crystal  system  functional  remark  result
dissociation of adsorbed Mo(CO)6 into adsorbed Mo(CO)5 and CO on the Si-terminated (112) surface of tetragonal MoSi2 carrying 3.6 N(CH3)2 per nm²  slab area 1.65 × 10⁻¹⁴ cm² per cell  RPBE//rev-vdW-DF2  the reactant is unbound in this method, so this means little  activation energy (E_a) relative to the adsorbed reactant state 4.33 eV
reaction Zr(CH3O)(MeCp)2(CH3)* → Zr(MeCp)2(CH3)* + CH3O* on Si-terminated ZrSi2(021) (axes c < a < b)  -  r2SCAN+rVV10//rev-vdW-DF2  the same calculation in rev-vdW-DF2 missed its lab check; an earlier saddle may be higher; only an estimate, as no saddle converged  activation energy (E_a) relative to the adsorbed reactant state 0.77 eV; transition-state energy referenced to the vapour-phase reactant -0.86 eV
reaction Pt(CH3)3(Cp)* → Pt(CH3)3* + (Cp)* on Si-terminated PtSi(011) (axes b < a < c) precovered with 5.7 I per nm²  slab area 1.58 × 10⁻¹⁴ cm² per cell  RPBE//rev-vdW-DF2  the surface itself rearranges; the layer rearranges into a higher form than its reference, and a lower one may exist; the reactant is unbound in this method, so this means little  activation energy (E_a) relative to the adsorbed reactant state 2.25 eV
the reaction Ti(CH3)Cl3* → Ti(CH3)Cl2* + Cl* on Al-terminated γ-TiAl(110) precovered with 17.5 Al per nm²  1.37 nm² cell  rev-vdW-DF2  this method missed its lab check on clean surfaces' barriers; DFT didn't follow the whole path  activation energy (E_a) relative to the adsorbed reactant state 0.11 eV; transition-state energy referenced to the vapour-phase reactant -0.35 eV